DFT (r2SCAN) gives trinickel silicide (space group Pm3̄m, No. 221) (Cu3Au-type (L1_2), tensile loading in the [100] direction, zero transverse and shear stresses) (remark: this method missed its lab check; run without spin, though a magnetic state lies lower at the highest stress; in r2SCAN an instability sets in before the peak) an ideal tensile strength (first peak of the true stress) of 43.6 GPa and a ratio of the ideal strength to the Young's modulus of 0.186.
CCSD(T)//ωB97X-D3(BJ) gives the gas-phase dissociative ionization e⁻ + MeSH → SMe⁺ (rearranged) + H + 2 e⁻ (parent molecule: methanethiol) (remark: not checked against measurements) a thermochemical threshold energy at 0 K of 11.54 eV.
HSE06 on r2SCAN geometries gives a Ga atom (bonded to 4 O at 1.82 to 1.90 Å) in amorphous In-Ga mixed oxide with a molar In-to-Ga ratio of 3:1 (melt-quench model no. 7, without defects) (remark: such values missed their lab check; a learned potential made the glass) a quadrupole coupling C_Q of ⁷¹Ga of 14.8 MHz.
transition-state theory on RPBE with rev-vdW-DF2's prefactor gives a single Si adatom on clean RuO₂(110) (remark: the same calculation in r2SCAN+rVV10 missed its lab check on barriers; the slab's magnetism may be an artefact) a rate per path of hopping in the second easiest direction (25 °C) of 1.4e-15 s⁻¹, a rate per path of hopping in the second easiest direction (100 °C) of 4.4e-10 s⁻¹, a rate per path of hopping in the second easiest direction (250 °C) of 0.00084 s⁻¹ and a rate per path of hopping in the second easiest direction (400 °C) of 2.6 s⁻¹.